{"compound": "CuSc₂S₂Te₂O₁₄", "space_group": "No. 2", "method": "SevenNet-l3i5 (machine-learned potential)", "elastic Debye temperature [K]": 324.6}
{"compound": "InAgMg₂S₄", "space_group": "No. 8", "method": "HSE", "volume [Å³/atom]": 24}